Simulation summary

The (100) face of MgVGe in #129 (3.8 Å film) was studied in HSE06 hybrid DFT, where its calculated E_gap equals 0.0 eV.
The (110) face of GeSiC in #109 (7.1 Å film) was studied in r2SCAN+SOC (remark: doubtful: it includes the strain energy of another functional's geometry), where its surface energy equals 1.3 J/m2.